Calculated properties

Task: estimate the rVV10 result for BaMg2Ge2 (I4/mmm).
Answer: formation energy -0.48 eV/atom

Q: What does SevenNet-l3i5 (machine-learned potential) give for rhombohedral CsRbScAgF₆ (R3, No. 146)?
A: The formation energy is -3.00 eV/atom.

Q: What does vdW-DF2 give for monoclinic Tl₂TiCl₂Br₄ (C2/m, No. 12) (remark: doubtful: it includes the strain energy of another functional's geometry)?
A: The formation energy is -1.46 eV/atom.

Task: estimate the r2SCAN+rVV10 result for monoclinic TaMo₃Se₈ (Pm, No. 6).
Answer: formation energy -0.79 eV/atom

Q: What does r2SCAN+SOC give for Ta3MoSi2 (Fmm2) (remark: doubtful: it includes the strain energy of another functional's geometry)?
A: The formation energy is -0.54 eV/atom.

Task: estimate the MACE-MPA-0 (machine-learned potential) result for cubic Rb₂RuI₆ (Fm-3m, No. 225).
Answer: formation energy -0.87 eV/atom

Q: What does SevenNet-l3i5 (machine-learned potential) give for monoclinic Ba₂Zn₂PAsO (Cm, No. 8)?
A: The formation energy is -1.17 eV/atom.

Q: What does hybrid DFT (HSE06) give for tetragonal VW₄Si₃ (I4/mcm, No. 140) (remark: doubtful: it includes the strain energy of another functional's geometry)?
A: The formation energy is -0.31 eV/atom.

Q: What does DFT (PBEsol) give for rhombohedral ordered Ag₃TeSe₃Br₀.₅Cl₀.₅ (R3m, No. 160)?
A: The formation energy is -0.12 eV/atom.

Q: What does hybrid DFT (HSE06) give for orthorhombic TaCo₅ (Cmmm, No. 65) (remark: doubtful: it includes the strain energy of another functional's geometry)?
A: The formation energy is -0.03 eV/atom.

Task: estimate the r2SCAN-L result for Mg2ScCd (I4/mmm).
Answer: formation energy -0.13 eV/atom

Task: estimate the DFT (r2SCAN) result for monoclinic Al₃Ga₃PAs₂Sb₃ (Cm, No. 8).
Answer: formation energy -0.35 eV/atom

Q: What does hybrid DFT (HSE06) give for Sc4CS3 (I4/mmm)?
A: The formation energy is -1.75 eV/atom.

Q: What does DFT (r2SCAN) give for tetragonal ordered LaGa₀.₈Al₀.₂ (P4/mmm, No. 123)?
A: The formation energy is -0.58 eV/atom.

Task: estimate the r2SCAN+rVV10 result for Mo2Cr3C2 (C2/m).
Answer: formation energy 0.00 eV/atom

Q: What does DFT (r2SCAN) give for tetragonal strontium zirconate?
A: The formation energy is -3.64 eV/atom.
Experiment gives SrZrO3 (Pnma) a formation enthalpy of -1767.3 kJ/mol (298 K).

Q: What does r2SCAN-L give for orthorhombic Cr₂Pd₃Pt₃ (Fmmm, No. 69) (remark: doubtful: it includes the strain energy of another functional's geometry)?
A: The formation energy is -0.15 eV/atom.

Q: What does LAK give for cubic La₆AlCrO₂ (Fm-3m, No. 225) (remark: doubtful: it includes the strain energy of another functional's geometry)?
A: The formation energy is -1.29 eV/atom.

Task: estimate the DFT (PBEsol) result for monoclinic Pb₃Hg₃SeTeS₄ (Cm, No. 8).
Answer: formation energy -0.22 eV/atom

Q: What does DFT (LDA) give for monoclinic BaAgSbSe₃ (P2₁/m, No. 11)?
A: The formation energy is -0.86 eV/atom.

Q: What does rVV10 give for monoclinic YSc₂H₃I₆ (Cm, No. 8)?
A: The formation energy is -1.32 eV/atom.

Task: estimate the DFT (PBEsol) result for monoclinic Ga₅AlP₄Sb₂ (Cm, No. 8).
Answer: formation energy -0.24 eV/atom

Task: estimate the DFT (r2SCAN) result for orthorhombic Nb₆Zr₂VCr₃ (Cmmm, No. 65).
Answer: formation energy 0.20 eV/atom

Q: What does hybrid DFT (HSE06) give for Ta3NbSe3S3 (Pm)?
A: The formation energy is -1.03 eV/atom.